{"formula": "monoclinic hafnium(IV) oxide", "sg": "P21/c", "case": "yttrium–carbon complex (Y(Hf)–C(O)), charge +2, spin 1/2, on the O site with 3 Hf at a mean 2.08 Å, about C1 symmetry, nucleus: O with 1 C at 1.41 Å and 3 Hf at 2.22 to 2.52 Å, 1.41 Å from the atom with the most spin", "xc": "r2SCAN on HSE06 geometries", "quadrupole coupling eQVzz/h of ¹⁷O [MHz]": -7.69, "net spin on the atom (in its Voronoi cell) [electrons]": 0.086}
{"formula": "SiO2(101) (α-cristobalite, 4.9 single silanols/nm²)", "case": "reaction O-BF2* + H2O → O-BF(OH)* + HF (co-reactant's ligand exchange; following O-H* + BF3 → O-BF2* + HF; the grafted B is bonded to one O of the surface), periodic cell with a 1.63 nm² cross section", "xc": "HSE06-D3(BJ)//r2SCAN+rVV10", "remark": "not checked against measurements", "adsorption energy before reaction (negative if bound) [eV]": -0.92, "reaction energy (from the separated reactants to the separated products) [eV]": 0.02, "reaction energy (from the separated reactants to the separated products, at the best site found) [eV]": -0.09, "reaction energy (from the separated reactants to the adsorbed products, before desorption) [eV]": -0.46, "desorption energy of the gaseous product [eV]": 0.48}